At the r2SCAN+rVV10 level, Sn5SbTe4 (I4/m, tetragonal) shows an absorption of a small sphere in water (400 to 700 nm) of 8.1 μm²/μm³ and an absorption of a small sphere in water (700 to 1350 nm) of 1.5 μm²/μm³. According to r2SCAN+U, PbIn2NpBr8 (P2/m, monoclinic) has a nearest neighbours (Np–Br) of 2.72 Å, a nearest neighbours (Pb–Br) of 3.01 Å and a nearest neighbours (In–Br) of 3.05 Å. At the r2SCAN+rVV10 level, KAmBr3 (Cmcm, orthorhombic) shows a hole mass (along a) of 2.4 m_e and a hole mass (along c) of 3.6 m_e. At the r2SCAN+rVV10 level, C16H14N2O10 (P-1, triclinic) shows a distance to the next valence band of 0.27 eV. According to r2SCAN, zinc antimonate (P-31m, trigonal) has a hole mass (in the ab plane) of 12 m_e and a hole mass (along c) of 1.4 m_e. According to r2SCAN, PdPtCu2 (R3m, rhombohedral) has a permittivity at 633 nm (ε1) of -11 and a permittivity at 633 nm (ε2) of 18. At the r2SCAN level, TmRhGe (Pnma, orthorhombic) shows a states at the Fermi level per eV per atom of its element (Tm 5d) of 0.38, a states at the Fermi level per eV per atom of its element (Rh 4d) of 0.34, a states at the Fermi level per eV per atom of its element (Ge 4s) of 0.023 and a states at the Fermi level per eV per atom of its element (Ge 4p) of 0.27. According to r2SCAN+U, CuCrF5 (C2/m, monoclinic) has a density of 3.88 g/cm³.